* zinc-blende CuCl in F-43m: DFT-LDA elastic constant C44 14.00 GPa, Poisson's ratio (Hill average) 0.456, longitudinal speed of sound in a polycrystal 4.439 km/s, transverse speed of sound in a polycrystal 1.258 km/s, elastic Debye temperature 163.4 K [lab value: C44 = 13.6 GPa (nantokite), Poisson's ratio = 0.396 (zincblende, Hill average from single-crystal stiffnesses, ultrasonic pulse), longitudinal speed of sound = 3.512 km/s (zincblende, Hill average from single-crystal stiffnesses, ultrasonic pulse), transverse speed of sound = 1.456 km/s (zincblende, Hill average from single-crystal stiffnesses, ultrasonic pulse), Debye temperature = 240 K (sphalerite, 300 K)]
* Y<sub>3</sub>In<sub>2</sub>Al<sub>3</sub>N<sub>8</sub> in Cm, monoclinic, -2.4% biaxial strain parallel to (001), zero out-of-plane strain: DFT (PBEsol) energy relative to the unstrained cell 20.21 meV/atom, mean in-plane stress, positive in tension -11.97 GPa
* TaWCo<sub>6</sub> in P4/mmm, tetragonal, biaxially strained by -1.2% in the (001) plane: EAM (force field) volume 12.3 Å³ per atom
* PtSe<sub>2</sub> (platinum diselenide), atomically thin sheet, +2.4% in-plane uniaxial strain perpendicular to the shortest lattice vector: PW91 (remark: doubtful) hole mass (harmonic mean over directions) 0.686 m_e
* Hf<sub>2</sub>SnO<sub>6</sub> in P-3m1, trigonal: GW (G0W0 from PBE) computed smallest direct gap 4.446 eV
* Pb2AlBiO6 in Fm-3m, at 6 GPa: DFT (r2SCAN) (remark: doubtful) computed band gap 0.86 eV
* Ga5Al3Se8 in P3m1, -2% biaxial strain in the (0001) plane: r2SCAN+rVV10 hole mass (harmonic mean over directions) 0.449 m_e
* Cr3Si-type Nb<sub>3</sub>Sb, biaxially strained by -1.2% in the (001) plane: CHGNet 0.3.0 (machine-learned potential) energy relative to the unstrained cell 3.694 meV/atom, mean in-plane stress, positive in tension -2.705 GPa
* HfTi<sub>2</sub>VO<sub>8</sub> in P-4m2, tetragonal: LAK net magnetic moment 0.08 μB per atom
* tetragonal perovskite lead titanate, biaxially strained by -1% in the (110) plane: DFT (PBE) (remark: doubtful: it relaxed to a cell whose proportions differ from the given one's by over 8%) mean electron effective mass 0.94 electron masses
* HfC (hafnium carbide) in R3m, rhombohedral: DFT (r2SCAN) volume 15.7 Å³ per atom
* HfTi3O8 in C222: GFN1-xTB (tight binding) volume 10.7 Å³ per atom